DFT results

Formula & Space group & Case & Functional & Energy relative to the R3c ordering [meV atom⁻¹] \\
\hline
ScAlO3 & R-3 & R3 configuration, 57% heteroatomic pairs & rigid-ion Morse (force field) & -8.594 \\
ScGaO3 & R32 & R32 configuration, 75% heteroatomic pairs & DFT-PBEsol & 13.06 \\